Computed values

formula	functional	remark	reaction energy (each species adsorbed separately) [eV]
the reaction cyclo[C(CH3)(O)CHCHCHCH]* → CH3C(O)CHCHCHCH* on Ru(0001)	RPBE//rev-vdW-DF2	not checked against measurements	-0.33
MoO(CH3)Cl3* + H* → MoOCl3* + CH4* on Mo(321)	r²SCAN+rVV10//rev-vdW-DF2	this method puts whole depositions too far uphill	-0.19